DFT results

Zr₂P₃NO₁₃ [#9] by r2SCAN meta-GGA → volumetric mass density 3.10 g cm⁻³, formation energy with respect to competing phases 21 meV per atom, cohesive energy 5.89 eV atom⁻¹
FeIr4Al2B [Amm2] by r2SCAN meta-GGA → volumetric mass density 14.37 g cm⁻³, formation energy with respect to competing phases 83 meV per atom, cohesive energy 6.38 eV atom⁻¹, density of states at the Fermi energy 0.31 per eV per atom
Nb₃Sr₄O₁₀ [#139] by r2SCAN meta-GGA → volumetric mass density 5.61 g cm⁻³, cohesive energy 6.30 eV atom⁻¹, density of states at the Fermi energy 0.244 per eV per atom
LiSiBO₄ [#7] by r2SCAN meta-GGA → volumetric mass density 2.77 g cm⁻³, formation energy with respect to competing phases -4 meV per atom, cohesive energy 6.17 eV atom⁻¹
Nb2VO4 [Pbcn] by r²SCAN+U → volumetric mass density 6.21 g cm⁻³
V₃Mg₅O₈ [#63] by r²SCAN+U → volumetric mass density 4.34 g cm⁻³, formation energy with respect to competing phases 10 meV per atom
AgPd₅Te [#123] by r2SCAN meta-GGA → volumetric mass density 10.61 g cm⁻³, cohesive energy 3.85 eV atom⁻¹, density of states at the Fermi energy 0.381 per eV per atom
infinite-layer CuCaO₂ by r²SCAN+U → volumetric mass density 4.82 g cm⁻³, formation energy with respect to competing phases 13 meV per atom
zinc telluride [#58] by r²SCAN+rVV10 → volumetric mass density 5.65 g cm⁻³, cohesive energy 2.57 eV atom⁻¹; vs measured: ZnTe (F-43m): density 5.7 g/cm³ (300 K), cohesive energy 109 kcal/mol
TiGeO₄ [#63] by r2SCAN meta-GGA → volumetric mass density 4.40 g cm⁻³, formation energy with respect to competing phases 137 meV per atom, cohesive energy 5.76 eV atom⁻¹
MnOF [#31] by r²SCAN+U → volumetric mass density 4.53 g cm⁻³, formation energy with respect to competing phases 70 meV per atom, density of states at the Fermi energy 0.24 per eV per atom
ScAlO3 [P63/mmc] by r²SCAN+U → volumetric mass density 3.85 g cm⁻³; vs measured: ScAlO3 (perovskite, Pnma): density 4.28 g/cm³